Pb3ZnNb2O9 (space group Cm); HSE06; calculated minimum vertical gap between the valence and conduction bands 3.68 eV; calculated band gap with SOC 3.42 eV
Hf3Ni3Sb4 (space group I-43d); HSE06; calculated minimum vertical gap between the valence and conduction bands 0.98 eV
SrPb2Cd2S3F4 (space group P-4m2); r2SCAN; density 6.10 g/cm^3; cohesive energy (E_coh) 3.87 eV/atom
Rh2InBi2 (space group P-3m1); PBEsol; bulk modulus K 84 GPa